Task: estimate the DFT (PBE) result for Pd6Pt2GeSi7 (Pm, #6).
Answer: mean density of states in a window of roughly ±0.4 eV centred on E_F 0.287 states/eV per atom

Q: What does r2SCAN meta-GGA give for a neutral Ir-site vacancy (site 2 of 4) in IrAl (P3m1, #156) (-3% biaxial strain in the (0001) plane, 32-atom supercell)?
A: The mean density of states in a window of roughly ±0.4 eV centred on E_F is 0.497 states/eV per atom.

Task: estimate the r2SCAN meta-GGA result for Fe substituting for Cu (next to 12 Cu) in Cu3Ge (P-6m2) (16.7% Fe).
Answer: mean density of states in a window of roughly ±0.4 eV centred on E_F 0.424 states/eV per atom, spin polarisation near the Fermi level -31.88 %, M_tot per cell 2.957 μB and highest spin magnetic moment among all atomic sites 3.013 μB

Task: estimate the DFT (PBEsol) result for a neutral O vacancy in cubic ReO3 (Pm-3m) (32-atom cell) (remark: doubtful).
Answer: mean density of states in a window of roughly ±0.4 eV centred on E_F 0.321 states/eV per atom

Q: What does vdW-DF-cx give for V2FeCoPd6Ni6 (I-42m, #121)?
A: The mean density of states in a window of roughly ±0.4 eV centred on E_F is 1.158 states/eV per atom, the spin polarisation near the Fermi level is -37.22 % and the highest spin magnetic moment among all atomic sites is 3.053 μB.

Task: estimate the DFT (PBEsol) result for Be3La2As3P (Amm2).
Answer: mean density of states in a window of roughly ±0.4 eV centred on E_F 0.219 states/eV per atom

Q: What does r2SCAN meta-GGA give for a neutral Mo vacancy (12-fold site) in Mo5As4 (I4/m) (27-atom cell)?
A: The mean density of states in a window of roughly ±0.4 eV centred on E_F is 0.544 states/eV per atom.

Task: estimate the DFT (PBE) result for Pt substituting for Ni in NiCuAl2 (P4/mmm) (25% Pt).
Answer: mean density of states in a window of roughly ±0.4 eV centred on E_F 0.260 states/eV per atom

Task: estimate the AM05 result for ZnBi (Pbca, #61).
Answer: mean density of states in a window of roughly ±0.4 eV centred on E_F 0.134 states/eV per atom

Task: estimate the WC result for TaV5N6 (P-62m, #189).
Answer: mean density of states in a window of roughly ±0.4 eV centred on E_F 0.371 states/eV per atom

Task: estimate the DFT (PBE) result for a neutral Ni antisite on the Pt site in FeCoPtNi (P4/mmm, #123) (32-atom host supercell).
Answer: mean density of states in a window of roughly ±0.4 eV centred on E_F 0.838 states/eV per atom, spin polarisation near the Fermi level -44.65 %, M_tot per cell 44 μB and highest spin magnetic moment among all atomic sites 2.889 μB

Q: What does DFT (PBEsol) give for a neutral Hf antisite on the Bi site in HfPdBi (I4mm, #107) (27-atom host supercell)?
A: The mean density of states in a window of roughly ±0.4 eV centred on E_F is 0.625 states/eV per atom.

Task: estimate the DFT (PBE) result for HfMoZrTi2N5 (Cm, #8).
Answer: mean density of states in a window of roughly ±0.4 eV centred on E_F 0.400 states/eV per atom

Q: What does DFT (PBE) give for Ti3Co3GeSi2 (P-6, #174)?
A: The mean density of states in a window of roughly ±0.4 eV centred on E_F is 0.788 states/eV per atom.

Q: What does DFT (PBE) give for Ti replacing Ta in TaSi4C5 (P3m1, #156) (1-in-4 replacement)?
A: The mean density of states in a window of roughly ±0.4 eV centred on E_F is 0.184 states/eV per atom, the spin polarisation near the Fermi level is 4.41 %, the M_tot per cell is 0.881 μB and the highest spin magnetic moment among all atomic sites is 0.282 μB.

Q: What does DFT (PBEsol) give for MgPt2In3 (R3m)?
A: The mean density of states in a window of roughly ±0.4 eV centred on E_F is 0.378 states/eV per atom.

Q: What does DFT (PBEsol) give for HfTiN2 (P2/m)?
A: The mean density of states in a window of roughly ±0.4 eV centred on E_F is 0.375 states/eV per atom.

Q: What does DFT (PBEsol) give for Pd3Mg3Sn2 (Pmm2)?
A: The mean density of states in a window of roughly ±0.4 eV centred on E_F is 0.320 states/eV per atom.

Task: estimate the DFT (PBE) result for Ga replacing Al (next to 3 Ag and 9 Al) in CoAg2Al5 (P-3m1, #164) (1-in-20 replacement).
Answer: mean density of states in a window of roughly ±0.4 eV centred on E_F 0.441 states/eV per atom, spin polarisation near the Fermi level -11.11 %, M_tot per cell 2.347 μB and highest spin magnetic moment among all atomic sites 0.650 μB

Q: What does r2SCAN meta-GGA give for Ge substituting for Si (site 1 of 4) in Ti3IrSi4 (Pm) (1 in 16)?
A: The mean density of states in a window of roughly ±0.4 eV centred on E_F is 0.507 states/eV per atom.

Task: estimate the DFT (PBEsol) result for Sb replacing Ta in TaIrO4 (Pmn2_1, #31) (with 25% antimony).
Answer: mean density of states in a window of roughly ±0.4 eV centred on E_F 0.282 states/eV per atom

Task: estimate the r²SCAN+rVV10 result for Te replacing P in MnP-type FeP (Pnma, #62) (+4.5% biaxial strain in the (001) plane, 1/16 doping).
Answer: mean density of states in a window of roughly ±0.4 eV centred on E_F 0.216 states/eV per atom, spin polarisation near the Fermi level -3.08 %, M_tot per cell 0.645 μB and highest spin magnetic moment among all atomic sites 1.349 μB

Task: estimate the LAK result for SrNbRu2Si2 (P4mm, #99).
Answer: mean density of states in a window of roughly ±0.4 eV centred on E_F 0.646 states/eV per atom

Q: What does r2SCAN meta-GGA give for VTa2NbO8 (Cmm2, #35)?
A: The mean density of states in a window of roughly ±0.4 eV centred on E_F is 0.229 states/eV per atom, the spin polarisation near the Fermi level is 45.44 % and the highest spin magnetic moment among all atomic sites is 2.212 μB.